| crystal | system | method | remark | result |
|---|---|---|---|---|
| a shorted capacitor of tetragonal (P4mm) BaTiO3 (001) between Pt(001) electrodes | 13 cation planes thick, ending in BaO, fcc Pt strained to fit the film, abrupt single-domain model, at the interface that the polarization points toward | r²SCAN+rVV10 | not checked against measurements | interlayer spacing between the last cation layer of the film and the first electrode layer 3.13 Å; corrugation of the electrode plane nearest the film 0.03 Å; total Bader charge in the interface-side half of the electrode slab -1.81 e/nm²; mean QTAIM charge of the outermost O atoms in the film -1.22 e; signed distance from the film's outermost cation plane to its outermost oxygen atom (outward positive) -0.19 Å |
| parallel-plate capacitor of wurtzite-type Al$_{0.67}$Sc$_{0.33}$N(0001) with both Pt(111) plates grounded | 6 cation planes thick, ordered alloy with zigzag chains of the rarer cation, fcc Pt strained to fit the film, abrupt single-domain model, at the interface that the polarization points away from | r²SCAN+rVV10 | not checked against measurements | interlayer spacing between the last cation layer of the film and the first electrode layer 2.58 Å; corrugation of the electrode plane nearest the film 0.40 Å; total Bader charge in the interface-side half of the electrode slab 0.67 e/nm²; mean QTAIM charge of the outermost N atoms in the film -1.82 e; signed distance from the film's outermost cation plane to its outermost nitrogen atom (outward positive) 0.51 Å |